crystal  case  method  remark  log10 of the rate of passing over the activation barrier in s⁻¹ per available site, gas reactant at 1 Torr, 150 °C  log10 of the rate of passing over the activation barrier in s⁻¹ per available site, gas reactant at 1 Torr, 250 °C  log10 of the rate of passing over the activation barrier in s⁻¹ per available site, gas reactant at 1 Torr, 350 °C  log10 of the rate constant (s⁻¹) from the adsorbed state at 150 °C  log10 of the rate constant (s⁻¹) from the adsorbed state at 250 °C  log10 of the rate constant (s⁻¹) from the adsorbed state at 350 °C
amorphous SiO₂ with 1.4 free OH per nm²  ligand transfer O* + COF2 → O-COF* + F*, which hands F to a top Si atom (originally bonded to 4 O), simulation cell with a 1.45 nm² cross-section parallel to the surface  transition-state theory on ωB97M-V//r2SCAN+rVV10  not checked against measurements; one patch of a glass that a learned potential made; the site is in a strained three-membered ring; the surface is metastable, as it has a lower form  -11.7  -9.2  -7.6  -4.8  -1.7  0.4